{"formula": "orthorhombic cesium metaphosphate (CsPO₃)", "sg": "Pnma, no. 62", "xc": "DFT (r2SCAN)", "remark": "has imaginary modes", "most negative vibrational frequency of the lattice [cm⁻¹]": -42, "phonon cutoff frequency [cm⁻¹]": 1308, "highest zone-center longitudinal optical phonon frequency [cm⁻¹]": 1308}
{"formula": "trigonal Mo₂InCsO₈", "sg": "P-3m1, no. 164", "xc": "DFT (r2SCAN)", "remark": "has imaginary modes", "most negative vibrational frequency of the lattice [cm⁻¹]": -34, "phonon cutoff frequency [cm⁻¹]": 989}
{"formula": "monoclinic Nb₂SnMg₂O₈", "sg": "C2/c, no. 15", "xc": "DFT (r2SCAN)", "remark": "has imaginary modes", "most negative vibrational frequency of the lattice [cm⁻¹]": -62, "phonon cutoff frequency [cm⁻¹]": 820, "highest zone-center longitudinal optical phonon frequency [cm⁻¹]": 820}
{"formula": "Ag2BiAsSe4", "sg": "Imma", "xc": "DFT (r2SCAN)", "remark": "has imaginary modes", "most negative vibrational frequency of the lattice [cm⁻¹]": -118}
{"formula": "monoclinic NbCuO₃", "sg": "C2/m, no. 12", "xc": "DFT (r2SCAN)", "remark": "has imaginary modes", "most negative vibrational frequency of the lattice [cm⁻¹]": -34, "phonon cutoff frequency [cm⁻¹]": 942, "highest zone-center longitudinal optical phonon frequency [cm⁻¹]": 923}
{"formula": "orthorhombic potassium tetrafluoroferrate(III) (KFeF₄)", "sg": "Cmcm, no. 63", "xc": "r²SCAN+U", "remark": "has imaginary modes", "most negative vibrational frequency of the lattice [cm⁻¹]": -41, "phonon cutoff frequency [cm⁻¹]": 629, "highest zone-center longitudinal optical phonon frequency [cm⁻¹]": 626}
{"formula": "1T-niobium disulphide", "sg": "P-3m1, no. 164", "xc": "r²SCAN+rVV10", "remark": "has imaginary modes", "most negative vibrational frequency of the lattice [cm⁻¹]": -30, "phonon cutoff frequency [cm⁻¹]": 414}
{"formula": "monoclinic MoSr₃O₆", "sg": "P2₁/c, no. 14", "xc": "DFT (r2SCAN)", "remark": "has imaginary modes", "most negative vibrational frequency of the lattice [cm⁻¹]": -19, "phonon cutoff frequency [cm⁻¹]": 768}
{"formula": "Ag3AsS4", "sg": "P-43n", "xc": "DFT (r2SCAN)", "remark": "has imaginary modes", "most negative vibrational frequency of the lattice [cm⁻¹]": -15, "phonon cutoff frequency [cm⁻¹]": 401, "highest zone-center longitudinal optical phonon frequency [cm⁻¹]": 401}
{"formula": "orthorhombic RhMgRbF₆", "sg": "Imma, no. 74", "xc": "DFT (r2SCAN)", "remark": "has imaginary modes", "most negative vibrational frequency of the lattice [cm⁻¹]": -21, "phonon cutoff frequency [cm⁻¹]": 635, "highest zone-center longitudinal optical phonon frequency [cm⁻¹]": 629}
{"formula": "CrB4", "sg": "Immm", "xc": "DFT (r2SCAN)", "remark": "has imaginary modes", "most negative vibrational frequency of the lattice [cm⁻¹]": -158, "phonon cutoff frequency [cm⁻¹]": 967}
{"formula": "Cu2GeO3", "sg": "Imm2", "xc": "DFT (r2SCAN)", "remark": "has imaginary modes", "most negative vibrational frequency of the lattice [cm⁻¹]": -100}
{"formula": "monoclinic sodium cadmium sulfate (Na₂Cd(SO₄)₂)", "sg": "C2/c, no. 15", "xc": "DFT (r2SCAN)", "remark": "has imaginary modes", "most negative vibrational frequency of the lattice [cm⁻¹]": -62, "phonon cutoff frequency [cm⁻¹]": 1215, "highest zone-center longitudinal optical phonon frequency [cm⁻¹]": 1215}
{"formula": "tetragonal Pd₂LaSb₂", "sg": "P4/nmm, no. 129", "xc": "DFT (r2SCAN)", "remark": "has imaginary modes", "most negative vibrational frequency of the lattice [cm⁻¹]": -27, "phonon cutoff frequency [cm⁻¹]": 202}
{"formula": "orthorhombic NaCsGeF₆", "sg": "Pbcm, no. 57", "xc": "DFT (r2SCAN)", "remark": "has imaginary modes", "most negative vibrational frequency of the lattice [cm⁻¹]": -19, "phonon cutoff frequency [cm⁻¹]": 648, "highest zone-center longitudinal optical phonon frequency [cm⁻¹]": 648}
{"formula": "monoclinic Ir₂Bi₅O₁₂", "sg": "C2/m, no. 12", "xc": "DFT (r2SCAN)", "remark": "has imaginary modes", "most negative vibrational frequency of the lattice [cm⁻¹]": -73}